Compound; Case; Functional; Remark; Initial-state energy relative to the isolated neutral site and gas-phase H₂S [eV]; Energy at the top of the minimum-energy path relative to the unreacted neutral site and isolated H₂S [eV]; Relative energy of the final state (zero: separated neutral site and H₂S gas molecule) [eV]
regular homopolar Si-Si bond near the Si₄O₅N₂/Si(001) interface; 1.0 Å into the Si from interface 1, total charge 0, reaction: Si-Si + H2S → Si-SH + H-Si; HSE06 hybrid DFT; "one path at one site in one model; not checked against measurements"; 0.18; 1.97; 0.88
interfacial O vacancy in the SiO₂/Si(001) model 2; 1.4 Å into the Si from interface 1, total charge 0, reaction: Si-Si + H2S → Si-SH + H-Si; HSE06 hybrid DFT; "one path at one site in one model; may include a change elsewhere in the stack; not checked against measurements"; 1.15; 2.34; 0.6